formula, symmetry, theory, result
TiW2MoSi8, Pmmm, r²SCAN, ρ 7.536 g/cm3; average distance from each atom to its closest neighbor 2.614 angstrom; unit-cell edge length a 3.199 angstrom; lattice parameter b 6.425 angstrom; c lattice constant 7.894 angstrom; average nearest-neighbor distance at the 10-coordinate Ti site 2.627 angstrom
Pb4Cd2SeS3Te2, Cm, r²SCAN, ρ 7.473 g/cm3; average distance from each atom to its closest neighbor 2.919 angstrom; unit-cell edge length a 22.24 angstrom; lattice parameter b 4.261 angstrom; c lattice constant 7.371 angstrom; β angle of the conventional unit cell 109.3 degrees
W3TiCN3, P4mm, r²SCAN, ρ 13.26 g/cm3; average distance from each atom to its closest neighbor 2.110 angstrom; unit-cell edge length a 2.965 angstrom; c lattice constant 9.310 angstrom; average nearest-neighbor distance at the 6-coordinate W site 2.218 angstrom
Sr2BiTaO6, Fm-3m, HSE06, ρ 7.160 g/cm3; average distance from each atom to its closest neighbor 2.209 angstrom; unit-cell edge length a 8.496 angstrom; average nearest-neighbor distance at the 6-coordinate Bi site 2.277 angstrom
HfZrPtSe6, P3m1, r2SCAN+D3(BJ), ρ 7.203 g/cm3; average distance from each atom to its closest neighbor 2.621 angstrom; unit-cell edge length a 3.743 angstrom; c lattice constant 17.83 angstrom; average nearest-neighbor distance at the 3-coordinate Se site 2.621 angstrom
BaSrCa2Zn, P4/mmm, r²SCAN, ρ 2.732 g/cm3; average distance from each atom to its closest neighbor 3.274 angstrom; unit-cell edge length a 6.000 angstrom; c lattice constant 6.254 angstrom; average nearest-neighbor distance at the 6-coordinate Zn site 3.042 angstrom
Nb6SnIr, Pm-3, PBEsol, ρ 10.39 g/cm3; average distance from each atom to its closest neighbor 2.608 angstrom; unit-cell edge length a 5.177 angstrom; average distance from Ir to its 12 nearest neighbors 2.877 angstrom; average distance from Sn to its 12 nearest neighbors 2.911 angstrom
HfZrNi4Cu6, Immm, r²SCAN, ρ 9.424 g/cm3; average distance from each atom to its closest neighbor 2.446 angstrom; unit-cell edge length a 4.725 angstrom; lattice parameter b 8.071 angstrom; c lattice constant 8.185 angstrom; average distance from Zr to its 6 nearest neighbors 2.736 angstrom
Mn3Fe2RuNi3Ga3, Imm2, r²SCAN, ρ 8.765 g/cm3; average distance from each atom to its closest neighbor 2.475 angstrom; unit-cell edge length a 4.086 angstrom; lattice parameter b 12.25 angstrom; c lattice constant 5.775 angstrom; average distance from Ru to its 8 nearest neighbors 2.547 angstrom
CdHg2Zn3S6, P3m1, r²SCAN, ρ 5.538 g/cm3; average distance from each atom to its closest neighbor 2.408 angstrom; unit-cell edge length a 3.967 angstrom; c lattice constant 19.84 angstrom; average nearest-neighbor distance at the 4-coordinate S site 2.451 angstrom
MoWS6, C2/m, r²SCAN, ρ 5.081 g/cm3; average distance from each atom to its closest neighbor 2.263 angstrom; unit-cell edge length a 9.827 angstrom; lattice parameter b 6.790 angstrom; c lattice constant 5.609 angstrom; β angle of the conventional unit cell 124.5 degrees
Fe5Co3, R32, r²SCAN, ρ 8.181 g/cm3; average distance from each atom to its closest neighbor 2.325 angstrom; unit-cell edge length a 6.396 angstrom; c lattice constant 7.839 angstrom; average nearest-neighbor distance at the 14-coordinate Co site 2.631 angstrom